DFT (PBEsol) run on wz-GaN with Hf and compensating vacancies on 18.8% and 6.25% of the cation lattice sites, respectively, σ = 0, monodomain, single SQS configuration, Ga₃₆Hf₉N₄₈ (remark: not checked against measurements; functionals disagree widely) finished: e33 = 1.13 C/m2